Calculated properties

Task: estimate the RPBE at r2SCAN's lattice result for a gallium atom occupying an indium lattice site next to an oxygen interstitial in bixbyite In2O3 (charge +2, C1 symmetry, local vibrational mode: the highest of 2) (remark: its lab check passed, but had no case like this).
Answer: harmonic frequency ω 854 cm⁻¹

Q: What does DFT-r2SCAN give for B on Si's site next to C on Si's site in 4H-SiC (space group P63mc) (4H polytype, charge +1, C1 symmetry, local vibrational mode: the highest of 5 found about its light atoms, mainly a stretch of C-C) (remark: the structure may be metastable in r2SCAN; the structure changed as it relaxed; further local modes may be missing)?
A: The harmonic frequency ω is 1047 cm⁻¹, the harmonic frequency with ¹³C substituted for ¹²C at the defect C atom is 1026 cm⁻¹ and the harmonic vibrational frequency with carbon-13 substituted for carbon-12 at a neighboring site 1.50 Å from the defect's carbon atom is 1031 cm⁻¹.

Q: What does PBEsol at r2SCAN's lattice give for a carbon atom occupying an aluminum lattice site next to an oxygen vacancy in corundum (Al2O3) (charge +1, C1 symmetry, local vibrational mode: the 2nd highest of 2, mainly a stretch of O-C) (remark: its lab check passed, but had no case like this)?
A: The harmonic frequency ω is 1099 cm⁻¹.

Task: estimate the RPBE result for O on S's site next to a vacancy of S in 2H-MoS2 (space group P63/mmc) (2H polytype, at the measured lattice, charge 0, C3v symmetry, local vibrational mode: the highest of 2).
Answer: harmonic frequency ω 561 cm⁻¹

Q: What does rev-vdW-DF2 give for the band of the Si-O stretch of OH bonded to Si (mixed with the motion of the slab's own bonds; one mode per cell) at the reacting site after the step O-H* + SiMe3Cl → O-SiMe2Cl* + CH4 on α-cristobalite SiO2(101) with 4.9 single silanols per nm² (1.6 nm² cell) (remark: such values missed their lab check in r2SCAN+rVV10; the product may have lower forms)?
A: The harmonic frequency ω is 944 cm⁻¹.

Q: What does DFT-PBEsol give for the band of the bend of OH bonded to two Hf (the highest in wavenumber of 5 such; one mode per cell) at the reacting site after the step O-H* + HfCl4 → O-HfCl3* + HCl on hydroxylated m-HfO2(-111) with 2.3 terminal and 2.3 bridging OH groups per nm² (A_cell = 1.3 nm²) (remark: such values missed their lab check in r2SCAN+rVV10; the product may have lower forms)?
A: The harmonic frequency ω is 1151 cm⁻¹.

Q: What does RPBE at r2SCAN's lattice give for Si on N's site next to interstitial H in β-Si3N4 (space group P63/m) (charge 0, C1 but nearly Cs symmetry, local vibrational mode: the highest of 2, mainly a stretch of Si-H)?
A: The harmonic frequency ω is 2240 cm⁻¹.

Q: What does ωB97X-D3(BJ) give for gaseous HfBr3⁻ (singlet, anion of: hafnium tribromide)?
A: The ω_1 (harmonic, 6 modes in ascending order) is 28 cm⁻¹, the ω_2 (harmonic, 6 modes in ascending order) is 29 cm⁻¹, the ω_3 (harmonic, 6 modes in ascending order) is 55 cm⁻¹, the ω_4 (harmonic, 6 modes in ascending order) is 199 cm⁻¹, the ω_5 (harmonic, 6 modes in ascending order) is 231 cm⁻¹ and the ω_6 (harmonic, 6 modes in ascending order) is 232 cm⁻¹.

Q: What does DFT-r2SCAN give for Li on Zn's site next to N on O's site in InGaZnO4 (space group P2/m) (Ga and Zn ordered in rows, charge +3, C1 symmetry, local vibrational mode: the 3rd highest of 3 found about its light atoms, mainly a stretch of O-Li) (remark: its lab check passed, but had no case like this; further local modes may be missing; may lie within the host's longitudinal optical band)?
A: The harmonic frequency ω is 735 cm⁻¹, the harmonic frequency with ⁶Li replacing ⁷Li at the defect's Li site is 770 cm⁻¹ and the harmonic frequency ω with an O atom 1.76 Å away from the defect's Li labeled as ¹⁸O instead of ¹⁶O is 727 cm⁻¹.

Task: estimate the r2SCAN+rVV10 result for a gain peak (mostly the antisymmetric Si-H stretch of SiH3 bonded to Ge) in the infrared difference spectrum (after less before, reacting groups only, field normal to the surface, 20 cm-1 line width) of the step SiH3Cl(g) → SiH3* + Cl* (at neighbouring atoms of two dimers in one row (bare Ge and bare Ge)) on Si(001)-(2×1) surface terminated with hydrogen except at the reaction site (A_cell = 2.4 nm²) (remark: the product may have lower forms).
Answer: harmonic frequency ω 2236 cm⁻¹

Task: estimate the rev-vdW-DF2 result for the band of the up-and-down vibration of H bonded to three Cu (one mode per cell) at the reacting site after the step EtSH → SEt* + H* (EtSH dissociates at a bond to H) on uncovered (111) face of copper (A_cell = 0.9 nm²) (remark: such values missed their lab check in r2SCAN+rVV10; the product may have lower forms).
Answer: harmonic frequency ω 1081 cm⁻¹

Q: What does PBEsol at r2SCAN's lattice give for a nitrogen atom occupying an oxygen lattice site in wurtzite ZnO (space group P63mc, #186) (charge -1, C3v symmetry, local vibrational mode: the highest of 3, 2-fold degenerate) (remark: its lab check passed, but had no case like this)?
A: The harmonic frequency ω is 629 cm⁻¹.

Task: estimate the RPBE at r2SCAN's lattice result for Mn on Ga's site next to interstitial H in wurtzite GaN (space group P63mc) (charge +1, Cs symmetry, local vibrational mode: the 2nd highest of 4, a bend or wag of H across its bond to N) (remark: may lie within the host's longitudinal optical band).
Answer: harmonic frequency ω 768 cm⁻¹

Task: estimate the ωB97X-D3(BJ) result for gaseous HfClBr2 (name: dibromochlorohafnium).
Answer: ω_1 (harmonic, 6 modes in ascending order) 44 cm⁻¹, ω_2 (harmonic, 6 modes in ascending order) 56 cm⁻¹, ω_3 (harmonic, 6 modes in ascending order) 74 cm⁻¹, ω_4 (harmonic, 6 modes in ascending order) 249 cm⁻¹, ω_5 (harmonic, 6 modes in ascending order) 285 cm⁻¹ and ω_6 (harmonic, 6 modes in ascending order) 390 cm⁻¹

Task: estimate the rev-vdW-DF2 result for the band of the symmetric Hf-Cl stretch of Cl bonded to Hf (one mode per cell) at the reacting site after the step C-H* + HfCl4 → C-HfCl3* + HCl on diamond (111) face with all top-layer carbon atoms singly terminated by hydrogen (A_cell = 0.9 nm²) (remark: the product may have lower forms; less sure, as it couples to atoms that were held).
Answer: harmonic frequency ω 367 cm⁻¹

Task: estimate the ωB97X-D3(BJ) result for gaseous WO2Cl (name: chlorodioxotungsten).
Answer: ω_1 (harmonic, 6 modes in ascending order) 93 cm⁻¹, ω_2 (harmonic, 6 modes in ascending order) 162 cm⁻¹, ω_3 (harmonic, 6 modes in ascending order) 320 cm⁻¹, ω_4 (harmonic, 6 modes in ascending order) 438 cm⁻¹, ω_5 (harmonic, 6 modes in ascending order) 1021 cm⁻¹ and ω_6 (harmonic, 6 modes in ascending order) 1078 cm⁻¹